- Pd4Al5Si3 [P-43m], wavelength: 585, thickness: 10: PBEsol absolute reflectance anisotropy between polarizations at 585 nm 0 points